Simulation summary

Sn2CdZnO4 (space group P4/mmm, No. 123) | DFT-r2SCAN | volume: 14.0 Å³/atom